Simulation summary

| Formula | Case | Functional | Remark | Quadrupole coupling C_Q of ²H [MHz] | Field-gradient asymmetry η |
|---|---|---|---|---|---|
| amorphous indium gallium oxide with an atomic In:Ga ratio of 2:1 | H atom (neighbours Ga at 1.64 Å (which has 4 O), In at 2.26 Å (5 O); nearest O at 2.53 and 2.75 Å) at an O vacancy holding one H (charge +1; as H on metal; the missing O was bonded to 2 In and 2 Ga; nearest metals Ga at 1.8 Å, In at 2.2 Å, Ga at 2.3 Å, In at 2.4 Å and Ga at 3.4 Å) | LAK on r²SCAN geometries | such values missed their lab check, which had only other elements; a learned potential made the glass; the structure isn't a minimum in HSE06 | 0.067 | 0.10 |